clean, distorted cubic TaN(100) surface, surface Ta atom (bonded to 5 N, and to C of the adsorbate; 0.6 Å below the adsorbate-free surface's top heavy atom; one of 2 alike) beside intact adsorbed hexafluoroacetylacetone (enol), adsorbed at an areal density of 0.65/nm² | RPBE ΔSCF on r²SCAN+rVV10 geometries (remark: its lab check passed, but had no case like this; the thin slab distorts; the surface is metastable, as it has a lower form; the slab is probably too thin, so it may be 0.4 eV off; its calibration, in a metal, may not carry over) | BE(Ta 4f7/2) relative to the Fermi edge with single-line experimental calibration 23.66 eV